Boltzmann transport at a constant relaxation time (r2SCAN's bands fitted to HSE06's, with spin-orbit coupling) predicts that ZnGa2SiN4 (space group #82) (temperature: 300, bands: hse06, doping: 19) has a S (ne = 10¹⁹ cm⁻³, T = 300 K, constant τ) of -147 uV/K, an electron inertial (conductivity) effective mass at 300 K for n = 10¹⁹ cm⁻³ of 0.28 m₀, a Nv*K* (n-type, 10¹⁹ cm⁻³, 300 K) of 1.0, a maximum n-type power factor at 300 K (τ = 10 fs) of 2.2 μW/(cm K²), a (S²σ)_max for electron doping along the highest-PF axis (CRTA, τ = 10 fs, T = 300 K) of 2.3 μW/(cm K²) and an n-type PF_best/PF_worst at 300 K and the optimal doping for the best axis of 1.2.